optB88-vdW//rev-vdW-DF2 predicts that SiH3SiHSiH3 adsorbed on Ru/Si-terminated CsCl-type RuSi(110) precovered with 3.1 PF3 per nm² (slab area 0.97 × 10⁻¹⁴ cm² per cell) (remark: the same calculation in rev-vdW-DF2 missed its lab check on clean surfaces; an adsorbate has partly split; an adsorbed state may be short-lived) has a ΔE_f [SiH₄(g)/H₂(g) reference] of -1.81 eV. harmonic transition-state theory on r2SCAN+rVV10//rev-vdW-DF2 gives C₂H₅* dissociating to CH₃CH* + H* on Al/Cu-terminated θ-CuAl₂(101) (remark: the same calculation in rev-vdW-DF2 missed its lab check on barriers) a log10(k_1/s⁻¹), forward step, T = 200 °C of 0.8, a log10(k_1/s⁻¹), forward step, T = 300 °C of 2.9, a log10(k_1/s⁻¹), forward step, T = 400 °C of 4.3 and a log₁₀(k_−1/s⁻¹), reverse step, per site with θ = 1 for each reacting adsorbate, T = 300 °C of 6.6. DD-PBE0 on HSE06 geometries gives a C–C defect pair (C_N–C_N) in disilicon dinitride oxide [#36] (charge 0, spin 1, about C1 symmetry, nucleus: O with 2 Si at 1.62 Å, 2.77 Å from the atom with the most spin) a ¹⁷O Fermi contact term of -13.1 MHz, an anisotropic ¹⁷O hyperfine coupling constant b (A∥ = a + 2b) of 1.16 MHz, a ¹⁷O quadrupolar coupling constant C_Q of -5.09 MHz and a site spin magnetisation (Voronoi-cell integration) of 0.029 electrons. r2SCAN+rVV10 predicts that the etch step (*Ge)(*GeH)(*Si)SiH + H2O2(g) → (*GeH)(*Si)SiH(OH) + *Ge(OH) (H2O2 breaking the Si-Ge back bond) on Si0.5Ge0.5(100)-(2×1), with one H on each dimer atom (at the Si that starts bonded to H at 1.49, Si at 2.36, Ge at 2.40 and Ge at 2.45 Å, whose 2.40 Å bond breaks, 1.22 nm² cell) (remark: its k-points omit Γ, so the gap may be too wide; one random arrangement of the alloy) has an E_HOMO (slab, before reaction, vs. vacuum) of -5.06 eV, a pre-reaction lowest unoccupied energy level of the slab with respect to vacuum of -3.38 eV, a vacuum-aligned highest occupied level of the product slab, free of gaseous products of -4.96 eV and a lowest unoccupied energy level of the slab relative to vacuum after the reaction step and removal of any gaseous product of -3.14 eV. DFT (r2SCAN) gives an In atom (bonded to 6 O; 3.64 Å from the defect) at interstitial H (charge -1; as H on metal; nearest metals In at 2.0 Å, In at 2.0 Å, Ga at 3.0 Å, Ga at 3.2 Å and In at 3.5 Å) in a-In-Ga-O (cation ratio In:Ga = 2:1) (remark: not checked against measurements; a learned potential made the glass; usually not the lowest form at this charge; includes a lasting rearrangement of the glass; without the cell's charged background, about 0.2 eV higher per unit of positive charge; with the core hole its sign may differ) an In 1s XPS binding energy shift (initial-state approximation) referenced to the mean of all In sites in the defect-free film of -0.45 eV and an initial-state In 1s core-level shift (CLS) from the same atom's binding energy in the pristine structure of 0.01 eV. r2SCAN+rVV10//rev-vdW-DF2 predicts that the decomposition of surface-bound SiHCl₃ to surface-bound SiCl₃ and H on Si-terminated IrSi(011) (b < a < c) bearing an Ir precoverage of 19.1 per nm² (slab area 1.57 × 10⁻¹⁴ cm² per cell) (remark: the same calculation in rev-vdW-DF2 missed its lab check on clean surfaces' barriers; further bonds break past the saddle) has an apparent activation energy relative to the gas-phase reactant of -0.58 eV. G0W0@ωB97X-D3(BJ)//ωB97X-D3(BJ) predicts that gaseous Hf(NEtMe)3 (name: tris(ethylmethylamido)hafnium) (remark: not checked against measurements) has an ionisation energy of occupied level 13, counted from the highest, degenerate levels grouped of 19.1 eV, an ionisation energy of occupied level 14, counted from the highest, degenerate levels grouped of 21.2 eV, an ionisation energy of occupied level 15, counted from the highest, degenerate levels grouped of 23.8 eV, an ionisation energy of occupied level 16, counted from the highest, degenerate levels grouped of 26.9 eV and an ionisation energy of occupied level 17, counted from the highest, degenerate levels grouped of 39.0 eV. PBE0-D3(BJ)//ωB97X-D3(BJ) predicts that the insertion SiH₂I₂(g) + SiF₂(g) → SiH₂ISiF₂I(g) has an enthalpy of reaction at 298 K of -146.2 kJ/mol. DFT (r2SCAN) predicts that an O atom (neighbours Zn at 2.01 Å (which has 3 O), Zn at 2.02 Å (4 O), In at 2.24 Å (5 O), In at 2.28 Å (6 O); 2.65 Å from the defect) at an O vacancy with one H 2.7 Å away (charge -1; as H on metal; the missing O was bonded to 3 In and 1 Zn; the metals nearest to the vacant site are In at 1.5 Å, In at 2.1 Å, Zn at 2.2 Å, In at 2.4 Å and In at 3.7 Å) in a-In-Zn-O (cation ratio In:Zn = 2:1) (remark: not checked against measurements; a learned potential made the glass; it may ionize in a larger cell; metals trap two of the electrons, and in HSE06 such forms are almost never as stable as charge +1; without the cell's charged background, about 0.2 eV higher per unit of positive charge; with the core hole its sign may differ) has an O 1s XPS binding energy shift (initial-state approximation) referenced to the mean of all O sites in the defect-free film of 0.10 eV and an initial-state O 1s core-level shift (CLS) from the same atom's binding energy in the pristine structure of 0.32 eV. DFT (r2SCAN) predicts that vacancy-assisted Sc migration in molybdenum disilicide [#139] (substitutional on the Mo site, paired with V_Mo) (remark: not checked against measurements; an upper bound; activation energies built on it missed their lab check) has an in-plane migration barrier, (001) plane of 6.30 eV, an upper bound on the migration barrier for three-dimensional diffusion of 8.71 eV and a peak energy of the highest impurity–vacancy exchange step, measured from the most strongly bound impurity–vacancy pair of 3.10 eV. HSE06 on r2SCAN geometries predicts that an H atom (of a hydroxyl; nearest O at 0.978 and 1.97 Å; its O has In at 2.15 Å (which has 6 O), In at 2.20 Å (6 O), In at 2.29 Å (6 O)) at interstitial H (charge -1; as a hydroxyl; nearest metals In at 2.6 Å, In at 2.7 Å, In at 2.7 Å, In at 2.7 Å and In at 2.9 Å) in amorphous In2O3 (remark: such values missed their lab check, which had only other elements; a learned potential made the glass; it may ionize in a larger cell; metals trap two of the electrons, and in HSE06 such forms are almost never as stable as charge +1) has a ²H QCC (C_Q) of 0.252 MHz and an asymmetry η_Q of the quadrupole coupling tensor of 0.08. r2SCAN ΔSCF predicts that an In atom (with a share of the trapped electrons; neighbours O at 2.05, 2.18 and 2.18 Å; nearest metal In at 2.89 Å; 1.56 Å from the defect) at an O vacancy (charge 0; the missing O was bonded to 2 In and 2 Zn; nearest metals In at 1.6 Å, In at 1.9 Å, Zn at 2.3 Å, Zn at 2.7 Å and Zn at 2.9 Å) in amorphous 5:1:6 indium-gallium-zinc oxide (remark: not checked against measurements; a learned potential made the glass) has a ΔE_B(In 3d) with respect to the pristine-film In average of -0.63 eV. HSE06 + transition-state theory with a kT/h prefactor predicts that the oxygen vacancy near the interface of nitridation-treated SiO₂ on the polar surfaces of 4H-SiC (0.4 Å into the amorphous SiO2 from interface 1, the Si face, (0001), of 4H-SiC against nitrided SiO2, total charge 0, reaction: Si-Si + HF → Si-F + H-Si) (remark: one path at one site in one model; may include a change elsewhere in the stack; not checked against measurements) has a log10(k_forward [s⁻¹]), ZPE included, at 125 °C of 0.7, a log10(k_forward [s⁻¹]), ZPE included, at 400 °C of 5.9, a log10(k_rev/s⁻¹) with zero-point energy correction at 125 °C of -16.3 and a log10(k_rev/s⁻¹) with zero-point energy correction at 400 °C of -4.1. HSE06 on r2SCAN geometries gives a Ga atom (bonded to 4 O; 2.84 Å from the defect) at an O vacancy (charge +2; the missing O was bonded to 1 In and 2 Ga; nearest metals Ga at 2.1 Å, Ga at 2.4 Å, Ga at 2.8 Å, In at 3.2 Å and Ga at 3.4 Å) in a-In-Ga-O (cation ratio In:Ga = 1:2) (remark: such values missed their lab check; a learned potential made the glass; includes a lasting rearrangement of the glass) a gallium-71 quadrupolar coupling C_Q of 14.8 MHz. HSE06-D3(BJ)//r2SCAN+rVV10 gives the reaction AlH* + 2 F* → Al vacancy + AlHF2(g) at a top Al atom (originally bonded to 6 F) on α-AlF₃(011̄2) at the hexacoordinated surface site (periodic surface cell, 1.92 nm² in area) (remark: not checked against measurements) an etch product desorption energy of 4.98 eV. transition-state theory on PBEsol with r2SCAN+rVV10's prefactor predicts that a single Rh adatom on Ag(100) (remark: the same calculation in r2SCAN+rVV10 missed its lab check on barriers; the prefactor is assumed, and may be tenfold off) has a per-path rate constant for adatom exchange with a surface atom at 25 °C of 1900 s⁻¹, a per-path rate constant for adatom exchange with a surface atom at 100 °C of 140000 s⁻¹, a per-path rate constant for adatom exchange with a surface atom at 250 °C of 1.8e+07 s⁻¹ and a per-path rate constant for adatom exchange with a surface atom at 400 °C of 2.6e+08 s⁻¹. DD-PBE0 on HSE06 geometries gives an Y–Y defect pair (Y_La–Y_La) in A-lanthanum oxide (charge -1, spin 1/2, about C1 symmetry, nucleus: La with 7 O at 2.35 to 2.89 Å, with the most spin) (remark: the defect's images may have set the spin's place; the isotropic part lacks core polarization) an A_iso(¹³⁹La) of -6.74 MHz and an anisotropic HF constant b of ¹³⁹La (defined by A∥ = a + 2b) of 6.18 MHz. HSE06 on r2SCAN geometries predicts that an O atom (bonded to 2 In and 1 Ga; 3.99 Å from the defect) at interstitial H (charge +1; as a hydroxyl; nearest metals Ga at 2.5 Å, Ga at 2.5 Å, In at 2.8 Å, In at 2.8 Å and Ga at 3.2 Å) in glassy InGaZnO₄ (remark: such values missed their lab check; a learned potential made the glass; includes a lasting rearrangement of the glass) has a C_Q(¹⁷O) of 5.54 MHz. optB88-vdW//rev-vdW-DF2 predicts that the reaction AlH(CH3)2* → Al(CH3)2* + H* on Al-terminated γ-TiAl(110) precovered with 10.2 CH3 per nm² (slab area 1.37 × 10⁻¹⁴ cm² per cell) (remark: this method puts whole depositions too far uphill; the surface itself rearranges; an adsorbed state may be short-lived; it may split as it lands; a bond is so stretched that an adsorbate may be little more than its pieces; the layer rearranges into a higher form than its reference, and a lower one may exist; the layer rearranges into a lower form than its reference; the layer has a lower arrangement that the search missed; may include a further rebuilding of the surface) has an energy change of the surface reaction, each species adsorbed on its own of 0.14 eV. CCSD(T)//ωB97X-D3(BJ) gives gas-phase electron-impact dissociative ionization of Sc(iPr)Cl₂ to ScCl₂⁺ + iPr + 2 e⁻ (remark: not checked against measurements) a thermodynamic threshold (T = 0 K) of 10.01 eV. ωB97M-V/C-PCM//B3LYP-D4 gives Si-H bond cleavage in SiH(GeH₃)(OH)-H (a cluster model of SiGe) by F⁻ in aqueous solution (3 additional explicit water molecules, 1 M etchant, associative mechanism) (remark: this method missed its lab check) a ΔG_RC relative to isolated reactants (T = 25 °C) of 18.4 kJ/mol, a ΔG of the first intermediate (adduct) vs. separated reactants at 25 °C of 21.3 kJ/mol, a ΔG of the second intermediate vs. separated reactants (bond broken, new group bound to the center, 25 °C) of 75.0 kJ/mol, a relative free energy of TS3 (2 H transfers, 25 °C, isolated reactants = 0) of 72.6 kJ/mol and a Gibbs free energy change from the separated reactants to the product complex at 25 °C of -54.2 kJ/mol. harmonic transition-state theory on r2SCAN+rVV10//rev-vdW-DF2 gives Ta(NH₂)I₄* → Ta(NH₂)I₃* + I* on the N-terminated ε-TaN(101̄1) surface (remark: the same calculation in rev-vdW-DF2 missed its lab check on barriers) a log10(k_1/s⁻¹), forward step, T = 200 °C of 11.7, a log10(k_1/s⁻¹), forward step, T = 300 °C of 11.8, a log10(k_1/s⁻¹), forward step, T = 400 °C of 11.9 and a log₁₀(k_−1/s⁻¹), reverse step, per site with θ = 1 for each reacting adsorbate, T = 300 °C of -0.3. DFT (r2SCAN) predicts that an O atom (bonded to 4 Ga; 3.15 Å from the defect) at an O vacancy (charge +2; the missing O was bonded to 3 Ga; nearest metals Ga at 1.8 Å, Ga at 2.0 Å, Ga at 2.3 Å, Ga at 2.5 Å and Ga at 3.2 Å) in a-In-Ga-O (cation ratio In:Ga = 1:5) (remark: such values missed their lab check; a learned potential made the glass; includes a lasting rearrangement of the glass) has a C_Q(¹⁷O) of -3.29 MHz and an asymmetry η_Q of the quadrupole coupling tensor of 0.26. RPBE//rev-vdW-DF2 predicts that the reaction HCOOH* → HCOO* + H* on Rh(111) precovered with 1.3 (Cp) per nm² (1.57 nm² cell) (remark: the clean surface's cell may differ in width) has an E_TS(covered) − E_TS(clean), both relative to the gas phase of 0.02 eV. B3LYP-D4/C-PCM predicts that the intermediate in the aqueous oxidation of the Si-H bond of Si(SiH3)2(OH)-H (a cluster model of silicon) by ClO⁻ (3 further explicit waters, etchant at 1 mol/L, multistep oxidation; at this point: adduct) has a Si(central)–H(leaving) bond length of 1.486 angstrom. HSE06 on r2SCAN geometries gives a Zn atom (bonded to 4 O; 3.77 Å from the defect) at interstitial H (charge -1; as H on metal; nearest metals Zn at 1.6 Å, Zn at 1.6 Å, Zn at 2.6 Å, Zn at 2.7 Å and Zn at 2.9 Å) in amorphous In-Zn oxide (In:Zn = 1:5) (remark: such values missed their lab check; a learned potential made the glass; the structure isn't a minimum in HSE06; usually not the lowest form at this charge; includes a lasting rearrangement of the glass) a ⁶⁷Zn quadrupole coupling constant (C_Q) of 34.9 MHz. DFT-PBEsol predicts that the band of the symmetric Si-C stretch of CH3 bonded to Si (one mode per cell) at the reacting site after the step O-H* + SiMe3(NMe2) → O-SiMe3* + HNMe2 on TiN(111), with a full layer of O in the places of the next N, and H on one O in three (0.9 nm² cell) (remark: not checked against measurements; an idealized termination; the product may have lower forms) has a per-cell infrared absorption intensity for light polarized normal to the surface of 2.9 km/mol. PBEsol on HSE06 geometries predicts that a Nb–Sn defect pair (Nb_Hf–Sn_Hf) in baddeleyite-type hafnium oxide (charge 0, spin 1/2, about C1 symmetry, nucleus: O with 1 Nb at 1.98 Å, 1 Hf at 2.09 Å and 1 Sn at 2.12 Å, 1.98 Å from the atom with the most spin) has a ¹⁷O Fermi contact term of 1.48 MHz, an anisotropic ¹⁷O hyperfine coupling constant b (A∥ = a + 2b) of 1.14 MHz and a site spin magnetisation (Voronoi-cell integration) of 0.015 electrons. harmonic transition-state theory on optB88-vdW//rev-vdW-DF2 gives the reaction Ru(C2H5)Cp(CO)2* + O* → Ru(C2H4)Cp(CO)2* + OH* on Ru(10-11) (remark: the same calculation in rev-vdW-DF2 missed its lab check on barriers; a ligand is bound by another atom than usual; an adsorbate's ring lies on the surface, and has nearly left its metal; the barrier may be far too high, as the path may not begin at the reactant's lowest pose; only an estimate, as no saddle converged; further bonds break past the saddle) a log₁₀(k_−1/s⁻¹), reverse step, per site with θ = 1 for each reacting adsorbate, T = 300 °C of -7.7. ωB97M-V//ωB97X-D3(BJ) predicts that the gas-phase abstraction Al(C2H5)3 + H → Al(C2H4)(C2H5)2 + H2 has an enthalpy of reaction at 298 K of -71.4 kJ/mol, a reaction Gibbs free energy (T = 100 °C, p = 1 bar) of -76.1 kJ/mol, a reaction Gibbs free energy (T = 200 °C, p = 1 bar) of -78.3 kJ/mol, a reaction Gibbs free energy (T = 300 °C, p = 1 bar) of -80.8 kJ/mol and a reaction Gibbs free energy (T = 400 °C, p = 1 bar) of -83.4 kJ/mol. r2SCAN+rVV10 gives C diffusion along the coincidence interface of Rh(111) with two sheets of graphene (coincidence lattice of 13:16 surface meshes, azimuthal rotation 13.9°, graphene strained by -1.6% and -1.6%) (remark: the same calculation in r2SCAN missed its lab check; an idealized interface) an energy change on segregation from the lowest-energy site in bulk Rh (negative if energetically favourable) of -0.46 eV. B3LYP-D4/C-PCM predicts that the Zr-O bond-breaking reaction in aqueous etching of Zr silicate by the F⁻ ion (cluster model Zr(OSiH₃)₂(OH)-OSiH₃) (explicit solvation by 3 further H2O, 1 mol dm⁻³ etchant, mechanism in which the metal first coordinates the new ligand) (remark: this method missed its lab check; the metal has fewer neighbors than in many solids, so may react far more easily than its film; the metal may hold too few waters; ωB97M-V's barriers on metals are below measured ones; forms with a further bridge, which can be much lower, were left out) has a free-energy increase ΔG at 25 °C between the two states identified by ωB97M-V as setting the barrier of 53.0 kJ/mol.